DFT results

Co_Mo–V_S complex in free-standing monolayer 2H-MoS2
functional: r²SCAN+rVV10
favoured charge state q for EF in the middle of the gap: 0.00 e

Nb on W's site beside N on S's site in free-standing monolayer 2H-WS2
functional: HSE
favoured charge state q for EF in the middle of the gap: -1 e
highest stable charge state: 0.00 e
lower limit of the stable charge-state range: -2 e